{"compound": "orthorhombic perovskite SrNbO₃", "system": "(001) surface, 8.5 Å thick", "method": "HSE", "calculated band-gap energy [eV]": 0.00}
{"compound": "Cr₃As", "space_group": "#223", "system": "neutral vacancy on the As sublattice, 32-atom host supercell", "method": "HSE", "electronic density of states near the Fermi level (within about 0.4 eV) [states/eV per atom]": 0.578}
{"compound": "CaYRh₂", "space_group": "#123", "system": "(110) surface, 7.1 Å thick", "method": "r2SCAN+D3(BJ)-ATM", "surface energy γ [J/m2]": 1.52}
{"compound": "TaSn₂", "space_group": "#140", "system": "(101) surface, 8.6 Å thick", "method": "HSE", "work function Φ [eV]": 4.33}
{"compound": "ordered Hf₀.₅Zr₀.₅S₁.₇₅Te₀.₂₅", "space_group": "#6", "system": "Cl-on-S substitution (site 3 of 7), 1 out of 14", "method": "PET-OMAD-S (machine-learned potential)", "remark": "doubtful: it includes the strain energy of another functional's geometry", "substitution energy [eV]": -0.37}
{"compound": "La₅Ru₃Al₂", "space_group": "#199", "method": "r²SCAN", "a [Å]": 9.949}
{"compound": "Ti₂Rh₃", "space_group": "#139", "system": "(001) surface, 7.5 Å thick", "method": "r²SCAN", "surface energy γ [J/m2]": 1.78}
{"compound": "Co3In2O8", "space_group": "C2/m", "system": "neutral Co vacancy (site 2 of 2), 26-atom cell", "method": "r²SCAN", "electronic density of states near the Fermi level (within about 0.4 eV) [states/eV per atom]": 0.261, "degree of spin polarisation around EF [%]": -89.60, "cell spin magnetic moment [μB]": 5, "maximum local spin moment [μB]": 0.930}